LAK run on Cs₂SrV₄O₁₂ [P4/mmm], neutral Vac_Cs defect, 38 atoms per supercell, pure elements as reference (remark: doubtful: it includes the strain energy of another functional's geometry) finished: formation enthalpy = 6.1 eV
SevenNet-l3i5 (machine-learned potential) run on Y₂TaNbO₈ [C2], neutral V_O defect (site 2 of 4), 24 atoms per supercell, pure elements as reference finished: formation enthalpy = 6.3 eV